Computed values

compound & symmetry & case & theory & remark & result \\
\hline
Au4SnGeSb2 & Imma & Imma order with 46% unlike pairs & DFT-r2SCAN & - & mean atomic volume 22.1 A^3/atom \\
Rb2MoOCl5 & I4mm & on the lattice of K2MoOCl5 & DFT-PBEsol & doubtful & effective mass of electrons 1.58 mₑ \\
CuCN & P6mm & - & rev-vdW-DF2 & doubtful: two programs disagree under rev-vdW-DF2 & mean atomic volume 15.7 A^3/atom \\
Eu₂Rh₂Al₈SiGe₃ & I4mm, #107 & - & SOGGA & - & magnetic moment 0.85 μ_B/atom \\